Task: estimate the HSE06 result for barium superoxide (#15).
Answer: theoretical least direct gap 0.27 eV

Q: What does r2SCAN give for SrFe₂O₆ (#162)?
A: The volume is 12 Å³ per atom.

Task: estimate the RPBE result for the (100) surface of Mg5HfPt6 (Cmmm) (slab: large).
Answer: adsorption energy of CO by RPBE -1.335 eV

Q: What does r2SCAN+U give for the (101̄) face of Mn₁₆GeSi₁₅O₄₈ (#1)?
A: The surface energy is 0.9 J/m².

Q: What does r2SCAN give for the (100) surface of Pd6Ag5Sb (Pmmm)?
A: The surface energy is 1.3 J/m².

Q: What does r2SCAN+D4 give for the (110) face of germanium telluride (#63)?
A: The work function is 4.2 eV.
Measurements on GeTe (R3m) find a work function of 4.8 eV (2e+20 carriers per cm³, p-type, from Al-Al2O3-GeTe junction, tunnelling).

Task: estimate the r2SCAN result for DyCuOSe (#129).
Answer: electronic permittivity by r2SCAN 7.04

Task: estimate the r2SCAN result for the (001) surface of BaCu3O4 (Cmmm).
Answer: adsorption energy of H by r2SCAN -0.44 eV, adsorption energy of CO by r2SCAN -0.56 eV and adsorption energy of H less that of CO by r2SCAN 0.12 eV

Task: estimate the an optimally tuned hybrid (PBE-based, with a spin-orbit correction) result for Ag₂CdGeTeSe₃ (#1).
Answer: theoretical excess of the least direct gap over the band gap, by the optimally tuned hybrid 0.00 eV

Q: What does r2SCAN give for Pt5AgSi (P4/mmm)?
A: The shear modulus is 62 GPa and the Young's modulus is 169 GPa.

Q: What does r2SCAN+U give for NiAs₂O₄ (#135)?
A: The shear modulus is 31 GPa and the Young's modulus is 81 GPa.

Q: What does HSE06 (on a learned potential's structures, which DFT didn't relax again where its forces were small, with any size correction from that potential's own relaxations, and in HSE06's lattice) give for scheelite hafnium germanate?
A: The migration barrier for O by vacancies in all three directions, by HSE06 is 1.49 eV.